Ru3Zn (space group P-6m2, no. 187), (10-10) biaxial strain, ε_∥ = +2%, ε_⊥ = 0 | PET-OMat-S (machine-learned potential) | elastic strain energy 16.32 meV atom⁻¹ | mean biaxial stress (tension positive) 9.054 GPa
AgInTe2O8 (space group C2/m, no. 12), (001) biaxial strain, ε_∥ = +3%, ε_⊥ = 0 | r²SCAN+SOC | elastic strain energy 10.08 meV atom⁻¹ | mean biaxial stress (tension positive) 3.219 GPa